DFT results

We ran r²SCAN on V10Ge6C in P-31m and found that its N(E_F) is 0.69 per eV per atom.

We ran r²SCAN on VCo2Pt3 in Cmmm and found that its N(E_F) is 0.71 per eV per atom.